First-principles data

the Σ73 (11 5 0)[001] symmetric tilt grain boundary in bcc Mo; r2SCAN (remark: this method missed its lab check); grain boundary energy 2.308 J/m²; excess volume per area 0.28 Å
(21$\bar{3}$1) twin boundary in hcp Hf; RPBE (remark: the same calculation in r2SCAN missed its lab check; may depend on the cell's size; the boundary is a wide layer); grain boundary energy 0.838 J/m²
Σ43 (335)[1-10] symmetric tilt grain boundary in rock-salt TiC; r2SCAN (remark: not checked against measurements); grain boundary energy 2.094 J/m²; excess volume per area 0.26 Å
Σ3 (111)[1-10] symmetric tilt grain boundary in rock-salt HfN; RPBE (remark: not checked against measurements; sensitive to the k-points; the bicrystal lies below the perfect crystal); grain boundary energy -0.040 J/m²